DFT results

| Crystal | Case | Functional | Remark | Result |
|---|---|---|---|---|
| dissociation of adsorbed AlH2(CH3) into AlH(CH3)* and H* on Al-terminated Al3Ta(110) | - | rev-vdW-DF2 | - | breaking Al-H bond distance at the TS 3.02 Å; absolute value of the transition-state imaginary frequency, frozen slab 427 cm-1; net charge on the adsorbate at the saddle point (Bader partitioning) -1.09 e; zero-point vibrational energy correction to the forward reaction barrier -0.08 eV |
| reaction Ru(dmpd)2(g) + 3 CH3CH(CH3)OH(g) → Ru(s) + 3 CH3C(CH3)O(g) + 7 C2H4(g) | dmpd: 2,4-dimethylpentadienyl | ωB97M(2) with measured sublimation enthalpies | the same calculation in ωB97M-V missed its lab check | reaction enthalpy ΔH at T = 298 K 4.68 eV |
| complex between the products Hf(CH3O)3Cl and CH3OH of the gas-phase Hf(CH3O)4 + HCl protolysis | spin singlet | PW6B95-D3(BJ)//ωB97X-D3(BJ) | not checked against measurements | ΔH(298 K) relative to separated reactants -89.3 kJ mol⁻¹ |
| BuNH2 adsorbed on bare β-Mo2N(001) | not dissociated, surface concentration 0.69E14 cm-2 | vdW-DF2 | the same calculation in r2SCAN+rVV10 missed its lab check; the surface is metastable, as it has a lower form | energy of adsorption, negative when adsorption is favorable -1.39 eV |
| anatase TiO2 supercell of 8 formula units with 2 Ta substituting for Ti and 2 N for O | most favorable arrangement found, P2221 symmetry, no external stress | r²SCAN+rVV10 | not checked against measurements | lattice constant along the shortest axis 3.816 Å; median of the lattice constants a, b and c 3.816 Å; maximum lattice parameter 9.688 Å; V per formula unit 35.28 Å^3; maximum displacement from an ideal lattice site 0.12 Å |
| Zr at an Al site of the [1-10] Σ9 (221) symmetric tilt grain boundary in NiAl with the CsCl structure | 0.74 nm² per solute atom | RPBE | not checked against measurements; the cut leaves faces that lie above the crystal's plain ones | change in Griffith work of interfacial separation per solute atom (Rice-Wang, negative if embrittling), solute kept at the site where cleavage finds it 0.11 eV |
| splitting of CHCCH* into co-products CHC* and CH* on the (110) face of tungsten | - | rev-vdW-DF2 | this method missed its lab check | E_a from the adsorbed reactant 0.38 eV |
| the reaction CH2OH* → HCHO* + H* on Si-terminated MnP-type RhSi(011) (axes b < a < c) | - | r²SCAN+rVV10//rev-vdW-DF2 | the same calculation in rev-vdW-DF2 missed its lab check | E_a from the adsorbed reactant 0.71 eV |
| bare, unpassivated (10-10) AlN | intact adsorbed AlMe3, surface coverage 1.08 nm⁻² | r²SCAN on r²SCAN+rVV10 geometries | at best metastable, as a reacted form is lower | vacuum level (VL) shift due to the adsorbate, referenced to the adsorbate-free surface 0.20 eV |
| reaction Cu(hfac)2* → Cu(hfac)* + hfac* on Al-terminated θ-CuAl2(001) precovered with 0.5 hfac per nm² | 1.83 nm² cell, hfac: hexafluoroacetylacetonate | rev-vdW-DF2 | this method missed its lab check on clean surfaces' barriers; the surface itself rearranges; no saddle was found on the path; the top lies below the separated reactants or products | maximum energy along the proposed reaction path, relative to the gas-phase reactant -5.84 eV; E_max(covered) − E_max(clean) along the proposed path, each referenced to the gas -0.04 eV |
| 4H-SiC | Li interstitial, 4H polytype, +1 charge state, defect concentration 1×10²⁰ cm⁻³, free-carrier scattering neglected, directionally averaged | PBEsol (partly with r²SCAN force constants) + T-matrix and Boltzmann transport | the same calculation in r2SCAN missed its lab check on dopants that give free carriers; the defect's scattering is probably a little low | loss of lattice thermal conductivity (LTC) at 300 K 19 %; increase in inverse thermal conductivity at 300 K 0.55 m K/kW |
| neutral Cl atom interacting with a neutral Cs atom in vacuum | lowest state identified, spin-unrestricted SCF | scalar-relativistic MP2 | unlike r2SCAN's | net unpaired electron count at an internuclear distance of 1.3 Å 0.00 |
| surface reaction SiH3N(CH3)2(a) → N(CH3)2(a) + SiH3(a) over Si-terminated IrSi(011) (axes b < a < c) | - | harmonic transition-state theory on optB88-vdW//rev-vdW-DF2 | the same calculation in rev-vdW-DF2 missed its lab check on barriers; a pose with a barely broken bond is lower; it probably has a faster way to split; only an estimate, as no saddle converged | log10 of the forward rate constant in s⁻¹ at 200 °C 9.7; log10 of the forward rate constant in s⁻¹ at 300 °C 10.2; log10 of the forward rate constant in s⁻¹ at 400 °C 10.6 |
| gas-phase dissociation InCl2(OSiMe3) → InCl2 + OSiMe3 | - | ωB97M-V//ωB97X-D3(BJ) | not checked against measurements | bond dissociation energy at 0 K 3.70 eV |
| gaseous Rh(NH2)(OAc)2 | name: bis(acetato)(amido)rhodium | ωB97M-V//ωB97X-D3(BJ) | - | Rh 4d weight in the hole orbital created by vertical ionization 74 %; O 2p weight in the hole orbital created by vertical ionization 10 %; N 2p weight in the hole orbital created by vertical ionization 7 %; Rh 5s weight in the hole orbital created by vertical ionization 5 %; root-mean-square radius of the orbital emptied on vertical ionisation 1.3 Å |
| reaction Si2H6* → 2 SiH3* on Sc/Si-terminated ScSi(010) (axes c < a < b) | - | harmonic transition-state theory on optB88-vdW//rev-vdW-DF2 | the same calculation in rev-vdW-DF2 missed its lab check on barriers; the barrier may be too low, as DFT didn't follow the whole path; an earlier saddle may be higher; the saddle is mainly another motion than the bond's breaking | log10 of the forward rate constant in s⁻¹ at 200 °C 8.1; log10 of the forward rate constant in s⁻¹ at 300 °C 9.0; log10 of the forward rate constant in s⁻¹ at 400 °C 9.7; log10 of the backward rate constant in site⁻¹ s⁻¹ at 300 °C and unit coverages 5.5; reactive sticking coefficient at 300 °C (log10) 0.0 |